Relaxed structures from a DFT study of Al substituting for Ti at the (101) twin boundary in C54 TiSi2

They can include metastable forms and reference structures, such as a clean host or a free molecule. Learned potentials proposed many of the starting structures, and made any amorphous part.

A bicrystal and its third vector (AlSi112Ti55), relaxed in r2SCAN:
168
Lattice="8.228 4.885 0.0022 -8.228 4.885 0.0034 -0.0022 0.0165 28.9845" pbc="T T T"
Si 2.458 2.668 -0.001
Si -6.572 5.11 0.002
Si -3.704 5.316 0.003
Ti -1.045 5.315 0.004
Si 4.524 5.316 0
Ti -3.069 7.757 0.004
Si -0.41 7.759 0.003
Ti 1.039 1.7 1.982
Ti -5.152 4.143 1.981
Si 0.29 4.139 2.042
Ti 3.075 4.142 1.984
Si -4.403 6.582 2.044
Ti 1.037 6.583 1.983
Si 3.825 6.582 2.041
Si 0.289 9.024 2.04
Si -1.757 1.708 2.067
Si -2.357 4.15 2.069
Si 5.872 4.151 2.07
Si -1.759 6.593 2.074
Si -0.307 0.541 4.131
Si -3.808 2.984 4.132
Ti -1.031 2.98 4.133
Si 1.758 2.957 4.102
Si 4.42 2.984 4.133
Si -5.872 5.398 4.105
Ti -3.086 5.425 4.139
Si -0.309 5.425 4.135
Si 2.356 5.398 4.102
Ti 5.145 5.425 4.137
Si 1.759 7.842 4.098
Ti -1.031 7.867 4.138
Si -2.367 1.822 6.212
Si 0.312 1.802 6.2
Si -4.421 4.247 6.2
Ti 1.026 4.245 6.186
Si 3.804 4.248 6.202
Si -1.755 4.261 6.208
Si 6.475 4.269 6.206
Ti -5.142 6.688 6.188
Si -2.356 6.705 6.213
Si 0.314 6.688 6.192
Ti 3.083 6.689 6.184
Ti 1.033 9.13 6.18
Ti -1.03 0.641 8.306
Ti -3.09 3.09 8.3
Si -0.308 3.084 8.269
Si 2.356 3.076 8.271
Ti 5.143 3.093 8.3
Si -6.468 5.523 8.267
Si -3.802 5.531 8.28
Ti -1.025 5.526 8.298
Si 1.745 5.52 8.273
Si 4.41 5.535 8.275
Si -0.315 7.967 8.259
Si 2.365 7.964 8.271
Si 0.289 4.348 10.345
Si 5.81 4.427 10.327
Si -1.821 6.793 10.322
Si 0.367 9.255 10.272
Si -1.748 1.949 10.384
Ti 1.02 1.906 10.354
Ti -5.133 4.362 10.35
Si -2.351 4.376 10.383
Ti 3.061 4.362 10.353
Si -4.423 6.81 10.356
Ti 1.029 6.804 10.359
Si 3.807 6.797 10.355
Al -0.996 8.082 12.335
Si 1.745 3.2 12.423
Si 4.325 3.218 12.449
Si -5.878 5.639 12.42
Si -0.25 5.625 12.441
Si 2.359 5.643 12.429
Si 1.853 8.078 12.42
Si -0.275 0.786 12.488
Si -3.81 3.215 12.453
Ti -1.047 3.211 12.509
Ti 5.176 5.635 12.503
Ti -3.06 5.678 12.503
Ti 3.068 2.048 14.489
Si 0.414 2.056 14.503
Si -2.468 2.244 14.498
Ti -7.187 4.485 14.483
Si -4.516 4.49 14.496
Ti 1.036 4.515 14.489
Si 3.722 4.491 14.508
Si 6.562 4.627 14.491
Si -1.655 4.725 14.481
Si 0.391 6.943 14.542
Ti 3.068 6.931 14.493
Si -2.449 7.157 14.51
Si -0.301 0.777 16.533
Si -3.829 3.223 16.539
Ti -1.049 3.227 16.461
Ti -3.084 5.661 16.505
Ti 5.14 5.668 16.5
Ti -1.056 8.107 16.503
Si 1.751 3.22 16.561
Si 4.402 3.221 16.551
Si -5.872 5.663 16.573
Si -0.301 5.669 16.574
Si 2.345 5.666 16.569
Si 1.755 8.108 16.573
Ti 1.024 1.941 18.628
Si -1.761 1.967 18.595
Ti -5.149 4.384 18.632
Si -2.365 4.408 18.605
Si 0.307 4.382 18.639
Ti 3.08 4.384 18.632
Si 5.867 4.408 18.61
Si -4.428 6.825 18.643
Ti 1.03 6.825 18.643
Si 3.807 6.824 18.637
Si -1.764 6.851 18.618
Si 0.301 9.266 18.64
Ti -1.033 0.679 20.683
Ti -3.091 3.12 20.683
Si -0.318 3.117 20.705
Si 2.358 3.104 20.712
Ti 5.137 3.12 20.689
Si -6.483 5.547 20.715
Si 1.747 5.547 20.718
Si -3.808 5.561 20.712
Ti -1.032 5.561 20.691
Si 4.419 5.562 20.707
Si -0.314 8.005 20.713
Si 2.358 7.99 20.714
Si 0.306 1.837 22.778
Si -2.368 1.852 22.77
Si -4.429 4.28 22.777
Si -1.756 4.295 22.771
Ti 1.023 4.277 22.802
Si 3.798 4.279 22.78
Si 6.472 4.296 22.772
Ti -5.147 6.721 22.805
Si -2.367 6.738 22.777
Si 0.307 6.722 22.781
Ti 3.083 6.72 22.803
Ti 1.024 9.163 22.803
Si -0.313 0.575 24.845
Si -3.81 3.018 24.846
Ti -1.034 3.015 24.847
Si 4.417 3.017 24.848
Ti 5.139 5.458 24.849
Si 1.753 2.988 24.883
Si -5.877 5.43 24.886
Si 2.351 5.431 24.883
Ti -3.089 5.457 24.853
Si -0.312 5.46 24.852
Ti -1.034 7.9 24.853
Si 1.754 7.873 24.883
Si -1.761 1.741 26.912
Si -2.361 4.183 26.913
Si 0.285 4.173 26.943
Si 5.867 4.184 26.914
Si -4.407 6.615 26.946
Si -1.762 6.626 26.918
Si 3.82 6.615 26.943
Si 0.284 9.058 26.942
Ti 1.033 1.732 27.001
Ti -5.156 4.175 26.999
Ti 3.072 4.175 27.001
Ti 1.033 6.618 27
Ti -3.071 2.888 28.983
Si -0.413 2.891 28.981
Si 1.655 5.127 28.984
Ti 7.181 5.331 28.984
Si 2.454 7.569 28.985

A bicrystal and its third vector (AlSi56Ti27), relaxed in r2SCAN:
84
Lattice="8.228 0 -0.0013 0 4.885 0.0056 -0.0045 0.0332 28.9782" pbc="T T T"
Si 4.525 0.422 -0.002
Ti 7.184 0.42 -0.001
Ti 1.039 1.69 1.977
Si 3.827 1.687 2.036
Si 0.291 4.129 2.035
Ti 3.078 4.133 1.978
Si 6.471 1.7 2.065
Si 5.874 4.141 2.066
Si 2.356 0.507 4.095
Ti 5.145 0.532 4.131
Si 7.923 0.53 4.123
Si 1.762 2.951 4.093
Si 4.42 2.975 4.125
Ti 7.199 2.971 4.128
Si 0.316 1.795 6.179
Ti 3.087 1.798 6.181
Si 5.871 1.814 6.201
Ti 1.032 4.238 6.178
Si 3.81 4.241 6.192
Si 6.471 4.259 6.194
Si 7.917 3.072 8.241
Si 1.757 0.64 8.259
Si 4.418 0.644 8.266
Ti 7.204 0.63 8.293
Si 2.359 3.08 8.263
Ti 5.138 3.086 8.289
Si 6.42 1.917 10.31
Si 0.351 4.366 10.261
Si 5.825 4.413 10.316
Ti 1.018 1.912 10.356
Si 3.809 1.922 10.35
Ti 3.079 4.365 10.352
Al 7.214 3.208 12.336
Si 2.353 0.767 12.42
Si 1.837 3.207 12.422
Ti 5.192 0.791 12.492
Si 7.977 0.769 12.474
Si 4.349 3.234 12.451
Si 0.4 2.091 14.547
Ti 3.072 2.073 14.481
Si 5.78 2.286 14.513
Ti 1.032 4.532 14.479
Si 3.733 4.518 14.51
Si 6.545 4.669 14.481
Ti 5.133 0.808 16.521
Ti 7.167 3.252 16.484
Si 2.345 0.816 16.57
Si 7.918 0.803 16.564
Si 4.401 3.249 16.553
Si 1.753 3.256 16.567
Ti 1.025 1.967 18.633
Si 3.804 1.967 18.641
Si 6.46 1.991 18.614
Si 0.302 4.408 18.645
Ti 3.078 4.412 18.629
Si 5.862 4.432 18.616
Si 1.743 0.692 20.716
Si 4.417 0.702 20.71
Ti 7.193 0.703 20.689
Si 2.356 3.133 20.712
Ti 5.133 3.146 20.691
Si 7.908 3.143 20.711
Si 0.304 1.864 22.779
Ti 3.08 1.863 22.801
Si 5.859 1.877 22.774
Ti 1.02 4.304 22.801
Si 3.796 4.306 22.779
Si 6.468 4.32 22.774
Ti 5.135 0.598 24.848
Si 7.914 0.599 24.845
Si 4.412 3.043 24.846
Ti 7.191 3.04 24.848
Si 2.345 0.573 24.881
Si 1.752 3.014 24.882
Si 3.819 1.754 26.938
Si 6.46 1.765 26.909
Si 0.28 4.197 26.936
Si 5.866 4.207 26.91
Ti 1.028 1.757 26.997
Ti 3.07 4.199 26.999
Si 1.653 0.247 28.975
Si 2.454 2.688 28.976
Ti 5.157 2.895 28.977
Si 7.815 2.897 28.975
